Formula & Space group & Case & Theory & Energy relative to the unstrained cell [meV/atom] & Mean in-plane stress, positive in tension [GPa] \\
\hline
Mg3ZnO4 & Pmm2 & +1.5% biaxial strain in the (001) plane & PET-OMat-S (machine-learned potential) & 2.675 & 2.441 \\